Calculated properties

Compound & Symmetry & Functional & Remark & Magnetic moment [μB/atom] \\
\hline
B2Be3Si & Pn-3m & DFT-r2SCAN & - & 0.00 \\
Cu4O9Sc4 & P2_1/m & r2SCAN+U & - & 0.00 \\
AgBi3Sn2 & P4/mmm & r2SCAN+rVV10 & - & 0.00 \\
BaZrO2 & P3m1 & DFT-r2SCAN & - & 0.02 \\
YZrFe3Al & P63mc & DFT-r2SCAN & - & 0.00 \\
MnO4Ti & Cmmm & r2SCAN+U & - & 0.00 \\
BeCo2Si & Fm-3m & DFT-r2SCAN & - & 0.00 \\
Ag3F8 & P2_1/c & r2SCAN+rVV10 & the magnetic order is undecided & 0.09 \\
CsGaO2 & I-42d & r2SCAN+rVV10 & - & 0.00 \\
Ge2Bi5 & Pmna & r2SCAN+rVV10 & - & 0.00 \\
AgBF5 & P4/n & DFT-r2SCAN & - & 0.00 \\
FeLaMoO6Sr & P2_1/m & r2SCAN+U & - & 0.00 \\
CaNb4Pd2 & P4_2/mnm & DFT-r2SCAN & - & 0.00 \\
CoMn & Imma & DFT-r2SCAN & - & 2.63 \\
Ca3Cu8O11 & Ama2 & r2SCAN+U+rVV10 & - & 0.00 \\
AlIn2O4 & P-1 & DFT-r2SCAN & - & 0.00 \\